DFT results

When the reaction Zn-O + H2O → Zn-OH + H-O of one molecule with one Zn-O bond in amorphous ZnSnO3 (at one 1.98 Å bond picked for a low product, with the attacked Zn bonded to 5 O, and the leaving O to 2 Zn and 2 Sn at angles of 94°, 102° and 108° to the bond, at the transition state) is calculated with r²SCAN+rVV10 (remark: a learned potential made the glass; other bonds change too; the attacked bond doesn't fully break), the partial charge of the attacked zinc from Bader analysis is 1.30 e, the Bader charge on the leaving O atom is -1.30 e, the QTAIM charge of the molecule's O atom is -1.31 e and the Bader effective charge of the H atom that undergoes transfer is 0.59 e.
When the reaction Zn-O + NH3 → Zn-NH2 + H-O of one molecule with one Zn-O bond in amorphous InGaZnO4 (at one 1.97 Å bond picked as typical, with the attacked Zn bonded to 5 O, and the leaving O to 1 Ga, 1 Zn and 1 In at angles of 99° and 126° to the bond, at the transition state) is calculated with r²SCAN+rVV10 (remark: a learned potential made the glass; other bonds change too; the attacked bond doesn't fully break), the partial charge of the attacked zinc from Bader analysis is 1.31 e, the Bader charge on the leaving O atom is -1.30 e, the QTAIM charge of the molecule's N atom is -1.45 e and the Bader effective charge of the H atom that undergoes transfer is 0.59 e.